Computed values

According to rev-vdW-DF2//r²SCAN+rVV10, Ti(NMe2)4 adsorbed on a free monolayer of MoS2 (molecularly adsorbed at 0.72 per nm²) (remark: not checked against measurements) has an adsorption energy (negative if bound) of -0.67 eV.
According to rev-vdW-DF2//r²SCAN+rVV10, Si₂H₆ adsorbed on the clean, buckled-dimer Si(100)-p(2×2) surface (molecularly adsorbed at 0.85 per nm²) (remark: the same calculation in r2SCAN+rVV10 missed its lab check; at best metastable, as a reacted form is lower in r2SCAN+rVV10) has an adsorption energy (negative if bound) of -0.60 eV.
At the RPBE//rev-vdW-DF2 level, SiCl₃OC(CH₃)(CHC(CH₃)(O)) on NiSi(111), mixed Ni/Si termination (remark: the same calculation in rev-vdW-DF2 missed its lab check; a lower, chelated state may have been missed) shows an adsorption energy (negative if bound) of -0.33 eV and a formation energy (against CH4(g), H2O(g), SiH4(g), HCl(g) and H2(g)) of 3.71 eV.
According to optB88-vdW//rev-vdW-DF2, H₂ on Al-precovered (7.4 nm⁻²), Al-terminated RuAl(100) (1.07 nm² surface supercell) (remark: the same calculation in rev-vdW-DF2 missed its lab check on clean surfaces; a stray imaginary mode, so a lower structure may lie near) has an adsorption energy (negative if bound) of -0.10 eV and a change in adsorption energy from the clean surface (positive if weaker) of -0.04 eV.